Calculated properties

Compound & Space group & System & Method & Remark & ΔE_f [eV/atom] \\
\hline
ordered Hf0.6Ti0.4N & R-3m & - & SevenNet-0 (machine-learned potential) & - & -1.8 \\
TaAlLuKO6 & P4mm & - & PBE & - & -2.8 \\
AlMn2B2 MAB phase & - & - & r2SCAN & doubtful: it includes the strain energy of another functional's geometry & -0.4 \\
Y3AlSc2N6 & P2/m & - & r2SCAN & - & -1.8 \\
SiAl2 & P-3m1 & - & PBEsol & - & 0.1 \\
ordered CuCoAs0.5Sb0.5 & P4mm & - & PET-OMat-S (machine-learned potential) & - & 0.0 \\
SnZnO2 & P4mm & - & LDA & - & -1.4 \\
AlCrTiC & P-3m1 & P3m1-ordered, unlike-pair fraction 17% & MACE-MPA-0 (machine-learned potential) & - & -0.4 \\